First-principles data

compound, system, functional, remark, energy to replace one titanium atom with tantalum using the elemental solids as reservoirs [eV], segregation energy relative to the equivalent site 4.6 Å below the surface (negative if this site is favored) [eV]
Ta in place of one Ti atom 2.8 Å below the Si/Ti-terminated C54-TiSi2(131) surface, axes a < b < c, r²SCAN+rVV10 on rescaled rev-vdW-DF2 geometries, the same calculation in rev-vdW-DF2 missed its lab check on pure metals, 0.16, 0.00